Calculations on B2ONH (space group Pnma) with r2SCAN+rVV10 yield a formation energy per atom of -1.38 eV per atom. With r²SCAN, we obtain for Ca3Pd15Bi2 (space group P63/mmc) a formation energy per atom of -0.40 eV per atom. Calculations on CeTh3Fe4Si4 (space group P4mm) with r²SCAN yield a formation energy per atom of -0.50 eV per atom. With r²SCAN, we obtain for SrLaIrH6Te (space group P2/m) a formation energy per atom of -0.91 eV per atom. With r²SCAN, we obtain for ZrTe2O8 (space group P2/c) a formation energy per atom of -1.67 eV per atom. Calculations on Sc3Cu3Sb4 (space group I-43d) with r²SCAN yield a formation energy per atom of -0.62 eV per atom. With r²SCAN, we obtain for CaTe2O5 (space group P21/c) a formation energy per atom of -1.76 eV per atom. With HSE06, we obtain for KTlGaAlSe4 (space group I222) a formation energy per atom of -0.95 eV per atom. With r²SCAN, we obtain for TiSi2O6 (space group C2/c) a formation energy per atom of -3.10 eV per atom. Calculations on LaGeSbO6 (space group P312) with HSE06 yield a formation energy per atom of -2.23 eV per atom. Calculations on Zr5Ge4 (space group P63/mcm) with r²SCAN yield a formation energy per atom of -0.89 eV per atom. With r²SCAN, we obtain for FePd8 (space group Immm) a formation energy per atom of -0.09 eV per atom. With r²SCAN, we obtain for La2Ni2Se (space group P63/mmc) a formation energy per atom of -1.05 eV per atom. Calculations on BaIrGa3 (space group Imma) with r²SCAN yield a formation energy per atom of -0.59 eV per atom. With r²SCAN, we obtain for HoIrPb (space group P-62m) a formation energy per atom of -0.69 eV per atom. With r²SCAN, we obtain for W5Re2C7 (space group C2) a formation energy per atom of -0.12 eV per atom.